DFT results

| crystal | symmetry | functional | result |
|---|---|---|---|
| orthorhombic Ba2Zn3Al | Fmmm | r2SCAN | cell volume per atom 29.4 Å³/atom |
| hexagonal Mg2RuGa3 | P63/mmc | r2SCAN | R(450 nm) 49 %; R(550 nm) 52 %; R(633 nm) 55 %; R(650 nm) 55 % |
| orthorhombic Ta14NbW | Cmmm | r2SCAN | niobium electric field gradient (V_zz) 1.71 ×10²¹ V/m²; Nb-site field-gradient asymmetry parameter 0.12; Nb NQCC (absolute value) 13.2 MHz; highest Nb NQR frequency 2.20 MHz; tungsten electric field gradient (V_zz) -2.95 ×10²¹ V/m²; W-site field-gradient asymmetry parameter 0.03 |
| tetragonal Ba2Mg3GaGe4 | P-4m2 | r2SCAN | volume-normalized absorption cross section of a small nanosphere in water (400–700 nm) 12 μm²/μm³; volume-normalized absorption cross section of a small nanosphere in water (700–1350 nm) 7.3 μm²/μm³ |
| La3Sc2S7 | C2/m | r2SCAN | nearest-neighbour bond length d(Sc–S) 2.51 Å; nearest-neighbour bond length d(La–S) 2.83 Å |
| orthorhombic RbBF4 | Cmcm | r2SCAN with spin–orbit coupling | r2SCAN+SOC band gap 8.43 eV |
| Ta3FeB7 | Cmcm | r2SCAN | N(E_F) 0.22 per eV per atom |
| C2H8BrN | C2/c | r2SCAN+rVV10 | nitrogen electric field gradient (V_zz) 2.34 ×10²¹ V/m²; N-site field-gradient asymmetry parameter 0.95; N NQCC (absolute value) 1.16 MHz; highest N NQR frequency 1.14 MHz; bromine electric field gradient (V_zz) -4.54 ×10²¹ V/m²; Br-site field-gradient asymmetry parameter 0.24 |